According to MACE-MPA-0 (machine-learned potential), SnSi<sub>5</sub>Ge<sub>6</sub> [No. 115] has an elastic stiffness c44 of 40.21 GPa.
According to MACE-MPA-0 (machine-learned potential), MnFeNi [No. 107] has an elastic stiffness c44 of 117.0 GPa, a Poisson's ratio ν<sub>H</sub> in the Hill approximation of 0.227, an isotropic aggregate V<sub>P</sub> of 5.083 km/s, a transverse wave speed c<sub>T</sub> in a polycrystalline solid of 3.021 km/s and a Debye temperature from elastic wave velocities of 442.4 K.
According to MACE-MPA-0 (machine-learned potential), GaAlB<sub>4</sub>N<sub>6</sub> [No. 156] has an elastic stiffness c44 of 101.8 GPa, a Poisson's ratio ν<sub>H</sub> in the Hill approximation of 0.258 and an estimated Vickers hardness (empirical correlation) of 22.98 GPa.
According to DFT-PBEsol, Cd<sub>2</sub>AsCl [No. 160] (remark: doubtful) has an elastic stiffness c44 of 5.49 GPa, a Poisson's ratio ν<sub>H</sub> in the Hill approximation of 0.370, an isotropic aggregate V<sub>P</sub> of 3.056 km/s, a transverse wave speed c<sub>T</sub> in a polycrystalline solid of 1.387 km/s and a Debye temperature from elastic wave velocities of 151.9 K.
At the PET-OMat-S (machine-learned potential) level, Ti<sub>2</sub>TaCo<sub>9</sub> [No. 123] shows an elastic stiffness c44 of 148.2 GPa and a Poisson's ratio ν<sub>H</sub> in the Hill approximation of 0.287.
According to MACE-MPA-0 (machine-learned potential), Hf<sub>2</sub>Ti<sub>3</sub>CN<sub>4</sub> [No. 166] has an elastic stiffness c44 of 178.3 GPa and a Poisson's ratio ν<sub>H</sub> in the Hill approximation of 0.244.
According to PET-OMat-S (machine-learned potential), IrPd<sub>2</sub>NiGe<sub>2</sub> [No. 115] has an elastic stiffness c44 of 26.51 GPa, a Poisson's ratio ν<sub>H</sub> in the Hill approximation of 0.383, an isotropic aggregate V<sub>P</sub> of 4.374 km/s, a transverse wave speed c<sub>T</sub> in a polycrystalline solid of 1.905 km/s and a Debye temperature from elastic wave velocities of 260.2 K.
At the PET-MAD-S 1.6 (machine-learned potential) level, Ti<sub>2</sub>Pt<sub>2</sub>GeSi [No. 160] shows an elastic stiffness c44 of 61.69 GPa, a Poisson's ratio ν<sub>H</sub> in the Hill approximation of 0.320, an isotropic aggregate V<sub>P</sub> of 5.241 km/s, a transverse wave speed c<sub>T</sub> in a polycrystalline solid of 2.694 km/s and a Debye temperature from elastic wave velocities of 348.3 K.
According to MACE-MPA-0 (machine-learned potential), Au<sub>5</sub>CuSn<sub>6</sub> [No. 164] has an elastic stiffness c44 of 18.28 GPa.
At the PET-OMat-S (machine-learned potential) level, W2MoSi6 [I4/mmm] shows an elastic stiffness c44 of 168.2 GPa, a Poisson's ratio ν<sub>H</sub> in the Hill approximation of 0.196, an isotropic aggregate V<sub>P</sub> of 7.062 km/s, a transverse wave speed c<sub>T</sub> in a polycrystalline solid of 4.342 km/s and a Debye temperature from elastic wave velocities of 597.1 K.
According to GFN1-xTB (tight binding), ordered InP<sub>0.8</sub>As<sub>0.2</sub> [No. 160] has an elastic stiffness c44 of 19.40 GPa.
At the r²SCAN+D3(BJ) level, beta-MgCl2 [P-3m1] shows an elastic stiffness c44 of 6.41 GPa and a Poisson's ratio ν<sub>H</sub> in the Hill approximation of 0.255.
At the PBE+D3(BJ) level, LaOI [P4/nmm] shows an elastic stiffness c44 of 17.54 GPa and a Poisson's ratio ν<sub>H</sub> in the Hill approximation of 0.207.
At the PET-MAD-S 1.6 (machine-learned potential) level, SrCaCd4Sb4 [P-3m1] shows an elastic stiffness c44 of 16.67 GPa and a highest zone-center phonon frequency of the computed cell of 171.9 cm^-1.
According to PET-MAD-S 1.6 (machine-learned potential), HfNbC<sub>2</sub> [No. 187] has an elastic stiffness c44 of 130.4 GPa, a Poisson's ratio ν<sub>H</sub> in the Hill approximation of 0.264, an isotropic aggregate V<sub>P</sub> of 6.211 km/s, a transverse wave speed c<sub>T</sub> in a polycrystalline solid of 3.516 km/s and a Debye temperature from elastic wave velocities of 510.0 K.
According to MACE-MPA-0 (machine-learned potential), Pt<sub>2</sub>NiCu<sub>9</sub> [No. 123] has an elastic stiffness c44 of 91.32 GPa and a Poisson's ratio ν<sub>H</sub> in the Hill approximation of 0.331.